Computed values

DFT (PBEsol) predicts that Mg4InGaAs2N8 (Pm) (remark: without LO-TO splitting) has a highest optical phonon frequency at Γ of 771 cm⁻¹.

DFT-LDA predicts that Hf2ZrPtSe7Te (Pm) has a D(E) averaged from about 0.4 eV below to about 0.4 eV above EF of 0.187 states/eV per atom.

DFT (PBEsol) predicts that Th3P4-type Ti3N4 (I-43d) has a lowest Γ-point phonon frequency excluding acoustic modes (imaginary reported as negative) of 181.3 cm⁻¹.

DFT (r2SCAN) gives MgSc2CAs (P4/mmm) a D(E) averaged from about 0.2 eV below to about 0.2 eV above EF of 0.363 states/eV per atom, a direction-averaged Drude plasma frequency of 3.526 eV, an intraband plasma frequency ωp (E ∥ ab) of 3.379 eV, an unscreened plasma frequency along c of 3.802 eV, a direction-averaged ρλ of 19.12 10⁻¹⁶ Ω m² and a ρ0λ within the basal plane of 19.77 10⁻¹⁶ Ω m².

HISS predicts that Sr2Au3Ge (R-3m) (+1.5% biaxial strain in the (0001) plane) (remark: without LO-TO splitting) has a highest optical phonon frequency at Γ of 140 cm⁻¹.

r2SCAN-L predicts that GeSnS2 (Amm2) has a directional harmonic mean hole mass ⟨1/mh*⟩⁻¹ of 0.183 m0.

DFT (PBEsol) gives RbY2CsS4 (P-6m2) a volume of 27.1 Å^3/atom.

hybrid DFT (HSE06) gives ZrSi2C3 (Imm2) (+1.5% uniaxial strain along [010]) a lowest Γ-point phonon frequency excluding acoustic modes (imaginary reported as negative) of 179.0 cm⁻¹.

DFT (r2SCAN) predicts that CrS2 (Pa-3) has a magnetization M of 0.68 μB/atom.

revPBE0 gives Mg3Zn3S2Se4 (Cm) (+1% uniaxial strain along [010]) a calculated band gap Eg of 3.79 eV.

hybrid DFT (HSE06) predicts that Cd3ZnTe4 (Amm2) (+3% uniaxial strain along [100], other dimensions held) has a calculated minimum direct band gap of 1.423 eV, a strain energy per atom of 5.984 meV/atom and a tension-positive uniaxial stress of 1.856 GPa.

DFT (r2SCAN) predicts that inverse perovskite Sr3NSb (-3% biaxial strain in the (001) plane) has a strain energy per atom of 21.44 meV/atom and an average in-plane stress (tensile positive) of -4.298 GPa.

DFT-LDA predicts that Ag2ZnSiSe2S2 (C2) has a conduction-band effective mass of 0.14 m0.

PBEsol+DMFT gives IrRhPt10 (I4/mmm) a largest lasting magnetic moment of any d shell in the paramagnetic regime of 0.223 Bohr magnetons, a maximum instantaneous local moment of a d shell of 1.300 Bohr magnetons and a quasiparticle mass enhancement 1/Z of 1.032.

DFT (r2SCAN) predicts that LiIrBi2O6 (R3) (-3.6% biaxial strain in the (11-20) plane, other dimensions held) has a lowest Γ-point phonon frequency excluding acoustic modes (imaginary reported as negative) of 97.45 cm⁻¹.

WC gives Ba3Ca (Fm-3m) a D(E) averaged from about 0.2 eV below to about 0.2 eV above EF of 1.684 states/eV per atom.

SCAN+rVV10 predicts that LuSi2NbO8 (I-4) (remark: doubtful) has a conduction-band effective mass of 5.54 m0.

PET-OMAD-S (machine-learned potential) predicts that GaAl4NAs4 (Imm2) (at 6 GPa) has a lowest Γ-point phonon frequency excluding acoustic modes (imaginary reported as negative) of 56.70 cm⁻¹.

DFT (r2SCAN) gives MgZn2S2Te (Imm2) (-0.8% uniaxial strain along [100]) an a of 4.000 Å, a unit-cell parameter b of 4.082 Å, a unit-cell parameter c of 17.22 Å, a density of 4.097 g/cc, a mean NN distance of 2.426 Å and a min. S–1NN distance of 2.376 Å.

DFT (r2SCAN) predicts that Y5Te (P4/mmm) has a ρ0 × λ (∥ c) of 16.52 10⁻¹⁶ Ω m².

DFT (PBEsol) gives Ba2IrNiO6 (I4/mmm) (on the lattice of Sr2IrNiO6) (remark: without LO-TO splitting) a highest optical phonon frequency at Γ of 752 cm⁻¹.

DFT-LDA predicts that Mg2PbS3 (P-3m1) (-1% biaxial strain in the (0001) plane) has a calculated minimum direct band gap of 2.052 eV.

r2SCAN+D3(BJ)-ATM predicts that SrInAlSe4 (P4/nbm) has a directional harmonic mean hole mass ⟨1/mh*⟩⁻¹ of 0.837 m0 and a max. Γ phonon freq. (computed cell) of 383.9 cm⁻¹.

PET-OMat-S (machine-learned potential) predicts that YSnN2 (R-3m) has a ΔHf of -0.51 eV/atom.